{"compound": "ZnSb2O6", "space_group": "P42/mnm", "system": "W on Sb's site", "method": "DD-RSH-CAM", "remark": "further charges may be stable", "transition level below conduction band (+1/0) [eV]": 0.35}
{"compound": "MgSb2O4", "space_group": "P42/mbc", "system": "Te on Sb's site", "method": "r2SCAN with HSE06 band edges", "transition level below conduction band (-1/-3) [eV]": 0.12}
{"compound": "Bi2SrO6", "space_group": "P-31m, trigonal", "system": "strontium on the bismuth site", "method": "r2SCAN with HSE06 band edges", "remark": "further charges may be stable", "transition level below conduction band (+1/-2) [eV]": 0.46}
{"compound": "TiZrCa2Si2O10", "space_group": "P-1, triclinic", "system": "titanium-site niobium", "method": "r2SCAN with HSE06 band edges", "remark": "further charges may be stable", "transition level below conduction band (+1/0) [eV]": 0.89}
{"compound": "ZnInGaO4 (indium gallium zinc oxide)", "space_group": "R3m, rhombohedral", "system": "gallium-site vanadium", "method": "r2SCAN with HSE06 band edges", "remark": "this method failed its lab check on such levels", "transition level below conduction band (+1/0) [eV]": 0.29}
{"compound": "AlTaO4", "space_group": "C2/m", "system": "W on Ta's site", "method": "HSE06", "transition level below conduction band (0/-1) [eV]": 0.72}
{"compound": "Mg4Sb2O9", "space_group": "P-3c1, trigonal", "system": "oxygen vacancy, site 6f at 0.29 0 0.25", "method": "DD-RSH-CAM", "transition level below conduction band (0/-1) [eV]": 0.56}
{"compound": "zinc-blende GaN", "space_group": "F-43m", "system": "Ga on N's site", "method": "HSE06", "remark": "further charges may be stable", "transition level below conduction band (0/-1) [eV]": 0.12}
{"compound": "Al2Se3 (aluminum selenide)", "space_group": "Cc, monoclinic", "system": "selenium vacancy, site 4a at 0.14 0.42 0.36", "method": "r2SCAN+rVV10 with HSE06 band edges", "transition level below conduction band (0/-2) [eV]": 0.21}
{"compound": "Nb2P4O15", "space_group": "P21", "system": "F on O's site, site 2a at 0.16 0.21 0.32", "method": "r2SCAN with HSE06 band edges", "remark": "further charges may be stable", "transition level below conduction band (+1/0) [eV]": 1.26}
{"compound": "NbLaNaKO5", "space_group": "P4/nmm, tetragonal", "system": "oxygen-site fluorine, site 8j at 0.02 0.02 0.68", "method": "r2SCAN with HSE06 band edges", "remark": "further charges may be stable", "transition level below conduction band (+1/0) [eV]": 1.05}
{"compound": "chalcopyrite zinc tin nitride", "space_group": "I-42d, tetragonal", "system": "nitrogen self-interstitial", "method": "r2SCAN with HSE06 band edges", "remark": "further charges may be stable", "transition level below conduction band (+2/+1) [eV]": 0.35}
{"compound": "β-Ga2O3", "space_group": "C2/m", "system": "Fe on Ga's site, site 4i at 0.34 0 0.19", "method": "r2SCAN with HSE06 band edges", "remark": "this method failed its lab check on such levels", "transition level below conduction band (0/-1) [eV]": 0.12, "observed": "Ga2O3 (β, C2/m): defect level below the conduction band 860 meV, or 0.86 eV (for Fe, deep acceptor, temperature-dependent Hall effect)"}
{"compound": "YNbO4 (yttrium niobate)", "space_group": "C2/m, monoclinic", "system": "oxygen vacancy, site 4i at 0.13 0 0.97", "method": "r2SCAN with HSE06 band edges", "remark": "further charges may be stable; By its imaginary polar vibration the perfect crystal would distort at 0 K, and these numbers are for the undistorted form", "transition level below conduction band (+2/+1) [eV]": 0.65, "transition level below conduction band (+1/0) [eV]": 0.65}
{"compound": "rutile titanium dioxide", "system": "oxygen-site fluorine", "method": "DD-RSH-CAM", "remark": "further charges may be stable", "transition level below conduction band (+1/0) [eV]": 0.73}
{"compound": "HfBa3F10", "space_group": "Cmcm, orthorhombic", "system": "fluorine vacancy, site 8f at 0 0.4 0.04", "method": "r2SCAN with HSE06 band edges", "transition level below conduction band (0/-1) [eV]": 0.56}